1. RhIr3Ge4 [Pm]: r²SCAN compression modulus 179 GPa
2. Tl4S3 [Pnma, #62]: r²SCAN ΔE_f -0.36 eV/atom
3. Sn3ZnZr5 [P63/mcm, #193]: r²SCAN volume per atom 21.3 Å³/atom
4. PtCaSiO5(100) slab [C2/c, #15]: r²SCAN surface energy 1.09 J/m2
5. Ba7Sr6HgO28 [P-1, #2], gap: HSE06, wavelength: 589, thickness: 500: r2SCAN with independent particles and HSE06's gap, at long wavelengths n(0) (IPA) 1.82, independent-particle birefringence Δn in the long-wavelength limit 0.149
6. Ti3N4 [Cmmm, #65]: r²SCAN crystal density 4.52 g/cm3, E_coh 6.25 eV/atom, density of states at the Fermi energy 0.176 per eV per atom
7. W7Sb8S14 [P3, #143]: r2SCAN+D4 ΔE_f -0.63 eV/atom
8. Tl2WO6 [Aea2], (010) surface: r²SCAN surface energy 0.75 J/m2